With r²SCAN, we obtain for Ag6 Cu2 Si2 Zn3 in Cmmm a ρ_calc of 8.65 g cm⁻³, an energy relative to competing phases of 103 meV/atom, an E_coh of 2.93 eV atom⁻¹ and an electronic density of states at the Fermi level N(EF) of 0.26 per eV per atom. With r²SCAN, we obtain for Al1 Li1 Mg1 P2 in I-4 (remark: without LO-TO splitting) a highest phonon wavenumber at q = 0 (without LO–TO splitting) of 468 1/cm. With r²SCAN, we obtain for C3 Hf1 Ta2 in Immm a formation energy per atom of -0.85 eV atom⁻¹. Calculations on Rh1 Te3 in P21/c (gap: HSE06, wavelength: 365, period: 100, width: 30, height: 150) with Meep, on r2SCAN+rVV10 with the gap of HSE06 yield a 365 nm extinction ratio as a wire-grid polarizer of 38.8 dB and a TM transmittance of the wire-grid polarizer at 365 nm of 65 %. With r²SCAN, we obtain for Nb1 O11 Ta3 Tl2 in C2/c a ρ_calc of 9.38 g cm⁻³, an energy relative to competing phases of 9 meV/atom and an E_coh of 6.55 eV atom⁻¹. With Boltzmann equation in r2SCAN, with Be's mass set to 28.1, we obtain for chalcopyrite BeSiN2 (temperature: 300, mass of: Be, mass: 28.1) an orientation-averaged phonon thermal conductivity at 300 K from the Boltzmann transport equation using r²SCAN and a modified mass for one element of 99.81 W/m-K, a phonon thermal conductivity κph in the highest-κ direction at 300 K, from the Boltzmann equation with r2SCAN and a modified mass for one element of 111.63 W/m-K, a minimum over directions of the lattice thermal conductivity κl at 300 K from r2SCAN Boltzmann transport with mass substitution on one element of 93.89 W/m-K, a ratio of κph along the most conductive direction to that along the least conductive at 300 K with one element assigned a different mass (Boltzmann transport, r²SCAN meta-GGA) of 1.19, a r2SCAN BTE isotope-pure κph at T = 300 K, averaged over directions, with one element assigned a different mass of 100.64 W/m-K and a mean relative phonon linewidth at 300 K (BTE, r2SCAN, one element's mass changed) of 0.38 %. Calculations on C1 N3 Th4(1 0 0) surface in Pm-3m with r²SCAN yield a surface formation energy of 1.17 J/m2. With r²SCAN, we obtain for Gd2WO6 in P212121 a volume of 13.4 Å³ per atom. Calculations on Ba1 Sc3 Te6(1 0 -1) surface in C2/m with r²SCAN yield a vacuum work function of 5.40 eV. Calculations on C1 Ga3 N3 Si1 in Pm with r²SCAN yield a shear modulus of elasticity of 133 GPa and a Young's modulus of elasticity of 328 GPa. Calculations on Cs1 Cu3 O2 in P-3m1 with r²SCAN yield a formation energy per atom of -0.82 eV atom⁻¹. With r2SCANh, we obtain for Ca1 Cd1 N3 Ta1 in Cc a volume of 15.9 Å³ per atom. With r²SCAN, we obtain for YMnCu4 in F-43m a ρ_calc of 7.40 g cm⁻³, an energy relative to competing phases of 32 meV/atom, an E_coh of 3.98 eV atom⁻¹ and an electronic density of states at the Fermi level N(EF) of 0.54 per eV per atom. With r2SCAN+rVV10, we obtain for Ge1 Ir1 Se1 in Pca21 a ρ_calc of 10.65 g cm⁻³, an energy relative to competing phases of 221 meV/atom, an E_coh of 5.07 eV atom⁻¹ and an electronic density of states at the Fermi level N(EF) of 0.85 per eV per atom. Calculations on Al7 Co1 Cu2 in I4/mmm with r²SCAN yield a ρ_calc of 4.19 g cm⁻³, an E_coh of 3.96 eV atom⁻¹ and an electronic density of states at the Fermi level N(EF) of 0.20 per eV per atom. Calculations on the (0 1 0) surface of orpiment (As2S3) in P21/c with r2SCAN+rVV10 yield a surface formation energy of 0.17 J/m2. Calculations on Bi3Te4 in R-3m with vdW-DF-cx yield a formation energy per atom of -0.16 eV atom⁻¹. With AMSET (r2SCAN's bands fitted to HSE06's, with spin-orbit coupling), we obtain for Be1 Ge1 N2 in P41212 a μp at 300 K from AMSET of 213 cm²/Vs, a (S²σ)_max for hole doping (AMSET, T = 300 K) of 28.9 μW/(cm K²), an AMSET-predicted Seebeck coefficient α at nh = 10¹⁹ cm⁻³ and T = 300 K of 381 μV/K, a figure of merit zT at 300 K and optimal hole doping, using an assumed value of κl of 0.60, a μh (AMSET, 300 K, second-best axis) of 278 cm²/Vs and a 1/τ_POP (holes, pure crystal, 300 K) of 7.4 per ps. With r2SCAN+rVV10, we obtain for As6 Cs5 I1 in P-6m2 a bulk elastic modulus of 17 GPa. With the Boltzmann equation for a metal (on r2SCAN's electron-phonon coupling, with PBEsol's spin-orbit correction), we obtain for Lu1 Sb2 Sc1 in R-3m (spin-orbit: if heavy) a ρph(300 K) from r2SCAN with any SOC correction of 20.67 μΩ·cm, a phonon-limited resistivity at 300 K along the most conductive direction (r2SCAN, with any spin-orbit correction) of 20.48 μΩ·cm, a ratio of worst-direction to best-direction resistivity in r2SCAN, after any SOC correction of 1.01, an electron MFP at 300 K (r²SCAN, incl. SOC correction if any) of 27.5 nm, an electron transport relaxation time τtr at 300 K (Drude model, r2SCAN, incl. any SOC correction) of 39.3 fs and a r2SCAN resistivity of a square wire of width 8 nm at 300 K, including any spin-orbit correction of 89.7 μΩ·cm. With the bands' velocities (r2SCAN, with PBEsol's spin-orbit correction), we obtain for Lu1 Sb1 Sc1 Te1 in Pmma (spin-orbit: if heavy) an unscreened plasma frequency (r2SCAN, spin-orbit corrected where applicable) of 3.15 eV. With AMSET without the carriers' screening of phonons (r2SCAN's bands fitted to HSE06's, with spin-orbit coupling), we obtain for half-Heusler TaCoSn (temperature: 900, bands: hse06, carriers: holes, doping: 19) an AMSET-predicted Seebeck coefficient α at nh = 10¹⁹ cm⁻³ and T = 900 K of 670 μV/K, a (S²σ)_max for hole doping (AMSET, T = 900 K) of 78.8 μW/(cm K²), an AMSET best-axis power factor S²σ at optimal hole doping at 900 K of 78.8 μW/(cm K²), a thermoelectric power factor (PF) anisotropy ratio, best/worst axis, with hole doping optimized for the best axis (AMSET, T = 900 K) of 1.0 and a figure of merit zT at 900 K and optimal hole doping, using an assumed value of κl of 3.13. With r²SCAN, we obtain for CdGa2SiN4 in R-3 a bulk elastic modulus of 112 GPa. Calculations on Bi1 Hg1 Mg2 Na7 O12 Te1 in P2 with the RPA on the rivals' mixture (on r2SCAN's orbitals) yield a RPA energy relative to competing phases of 28 meV/atom. Calculations on C3 N1 Sc2 Ta2 in I4/mmm with r²SCAN yield a ρ_calc of 9.19 g cm⁻³, an energy relative to competing phases of 52 meV/atom, an E_coh of 7.56 eV atom⁻¹ and an electronic density of states at the Fermi level N(EF) of 0.17 per eV per atom. Calculations on InBi in Fm-3m with r²SCAN yield a formation energy per atom of 0.03 eV atom⁻¹. With phonons alone in r2SCAN, at 300 K, we obtain for Pd2Ag3Zn in P4/mmm (spin-orbit: if heavy) a ρph(300 K) from r2SCAN with any SOC correction of 2.58 μΩ·cm and an electron MFP at 300 K (r²SCAN, incl. SOC correction if any) of 46.2 nm. Calculations on AuAlTe2 in Pna21 with HSE06 yield a total magnetic moment per atom of 0.00 μB per atom. With isotropic Eliashberg theory in r2SCAN, we obtain for Cu2 La1 P2 in I4/mmm a superconducting transition temperature from isotropic Eliashberg theory of 0.8 K. Calculations on Al9 Co2 Yb1(10-11) surface in P6/mmm (ISPIN = 1) with r²SCAN yield a surface formation energy of 1.41 J/m2. With GGA-PBEsol, we obtain for Cu37Ga9Si6 in R3m a formation energy per atom of -0.11 eV atom⁻¹. Calculations on LaAgRu4O12 in C2/m with r²SCAN yield a formation energy per atom of -1.40 eV atom⁻¹.